Q: What does r2SCAN+D3(BJ) give for CdPSe3 (R-3)?
A: The K0 is 28 GPa.

Task: estimate the DFT (PBEsol) result for Ga replacing Si in B20 RuSi (1 out of 16).
Answer: lattice constant a 4.696 Å, average distance from the dopant site to its 13 nearest neighbors 2.719 Å and volumetric strain based on volume per atom 0.497 %

Task: estimate the PBE+D3(BJ) result for Sb4Se3SI4 (Pm).
Answer: E_mix (ref. SbSeI and SbSI, both Pnma) 1.883 meV per atom

Task: estimate the DFT (PBE) result for HfTi2N3 (P-3m1).
Answer: mean atomic volume 10.3 Å^3/atom

Task: estimate the DFT (PBEsol) result for the neutral Si vacancy in tetragonal WSi2 (I4/mmm) (cell size N_atoms = 27).
Answer: avg. 1NN radial relaxation around the defect (+ outward, − inward) -0.015 Å and max. displacement of host atoms 0.136 Å

Q: What does PET-OMAD-S (machine-learned potential) give for a (001) slab of δ′-Ti2N (I4_1/amd) (4.4 Å thick layer)?
A: The surface energy per unit area is 1.80 J/m^2.

Task: estimate the DFT (PBEsol) result for a (100) slab of CaN2 (I4/mmm) (3.6 Å thick layer).
Answer: workfunction 2.87 eV

Q: What does HSE06 hybrid DFT give for vanadium replacing Ti in Ba3HfTi2O9 (Pmm2) (1 out of 4)?
A: The computed E_LUMO − E_HOMO is 2.644 eV, the M_tot per cell is 1 μ_B and the maximum site-projected spin moment is 0.972 μ_B.

Q: What does DFT (PBE) give for MgCdZn6O8 (Pm)?
A: The enthalpy of formation is -1.52 eV per atom.

Q: What does LAK give for Pb substituting for Li (site 2 of 2) in Li2ZrTeO6 (R3) (25% Pb)?
A: The maximum site-projected spin moment is 0.191 μ_B.

Task: estimate the DFT (PBE) result for the neutral Ga vacancy (next to 4 P) in In2Ga4P3Sb3 (Pmm2) (cell size N_atoms = 24).
Answer: D(E) averaged from about 0.4 eV below to about 0.4 eV above EF 0.247 states/eV per atom

Q: What does rSCAN give for a freestanding sheet of InGaSTe (remark: doubtful)?
A: The conduction band minimum below the vacuum level is 3.77 eV.

Task: estimate the PET-OMAD-S (machine-learned potential) result for a neutral Sn-on-Se antisite in SnCdSeTe (R3m) (28-atom cell, from the pure elements).
Answer: defect formation energy 1.36 eV

Task: estimate the LAK result for VHf2NbO8 (I-4) (remark: doubtful: it includes the strain energy of another functional's geometry).
Answer: enthalpy of formation -3.40 eV per atom

Q: What does DFT (PBE) give for rhombohedral LiNbO3 (R3c) (remark: doubtful: the result may have an error that comes from the set-up or the analysis)?
A: The conduction-band effective mass is 1.12 mₑ.

Task: estimate the r2SCAN meta-GGA result for Sb replacing Sn in ordered Sn0.125Ge0.625Si0.25 (P3m1) (1 out of 4).
Answer: substitution energy E_sub 0.53 eV